Computed values

According to PBEsol, Au2Ni2SnSb [#107] has a frequency of the lowest Γ-point optical mode (negative values denote imaginary frequencies) of 56.37 cm^-1.
At the PBEsol level, ZrMoV4 [#216] shows a frequency of the lowest Γ-point optical mode (negative values denote imaginary frequencies) of 174.0 cm^-1, an electron-phonon mass enhancement parameter λ of 0.939 and an electronic MFP λe (T = 300 K) of 1.556 nm.
According to r2SCAN+rVV10, Mo4S3Se3Te2 [P3m1] has a frequency of the lowest Γ-point optical mode (negative values denote imaginary frequencies) of 16.51 cm^-1.
At the PET-MAD-S 1.6 (machine-learned potential) level, SrIrCuZn [#160] (-0.5% uniaxial deformation along [1-100]) shows a frequency of the lowest Γ-point optical mode (negative values denote imaginary frequencies) of 64.82 cm^-1.
At the HSE06 level, MoPt2 [Immm] shows a frequency of the lowest Γ-point optical mode (negative values denote imaginary frequencies) of 112.7 cm^-1.
According to PBEsol, Ge5S2Se2Te [#160] (remark: doubtful: it relaxed to a cell whose proportions differ from the given one's by over 8%) has a frequency of the lowest Γ-point optical mode (negative values denote imaginary frequencies) of 44.43 cm^-1.
According to AM05, α-titanium [#194] ((10-10) plane strained biaxially by +1.2%) has a frequency of the lowest Γ-point optical mode (negative values denote imaginary frequencies) of 123.4 cm^-1.
At the r2SCAN level, K2AgF3 [#71] shows a frequency of the lowest Γ-point optical mode (negative values denote imaginary frequencies) of 73.08 cm^-1, an average high-frequency dielectric constant of 2.341 and a mean long-wavelength refractive index of 1.530.
At the LDA level, YCuMnGe2 [I-4m2] shows a frequency of the lowest Γ-point optical mode (negative values denote imaginary frequencies) of 108.0 cm^-1.
At the PBEsol level, CrB-type YGe [Cmcm] shows a frequency of the lowest Γ-point optical mode (negative values denote imaginary frequencies) of 108.6 cm^-1.
At the PET-OMat-S (machine-learned potential) level, InGa4P2As3 [#160] shows a frequency of the lowest Γ-point optical mode (negative values denote imaginary frequencies) of 41.08 cm^-1, an orientation-averaged phonon thermal conductivity at 300 K of 20.86 W/m·K, a κL (⊥ c, 300 K) of 23.40 W/m·K and an average lattice thermal conductivity of the isotopically pure crystal at 300 K of 21.14 W/m·K.
At the LDA level, CaScSe2 [#123] shows a frequency of the lowest Γ-point optical mode (negative values denote imaginary frequencies) of 91.88 cm^-1.
According to r2SCAN, Hf3AgGa2 [#123] has a frequency of the lowest Γ-point optical mode (negative values denote imaginary frequencies) of 65.65 cm^-1.
According to PET-OMat-S (machine-learned potential), SrHfNiAs2 [#119] has a frequency of the lowest Γ-point optical mode (negative values denote imaginary frequencies) of 70.89 cm^-1.
At the PET-OMAD-S (machine-learned potential) level, InGaSe2 [#160] shows a frequency of the lowest Γ-point optical mode (negative values denote imaginary frequencies) of 56.64 cm^-1.
According to HSEsol, wolframite-type nickel molybdate [#13] (+2.4% uniaxial deformation along [100]) (remark: not the ground state) has a frequency of the lowest Γ-point optical mode (negative values denote imaginary frequencies) of 110.6 cm^-1.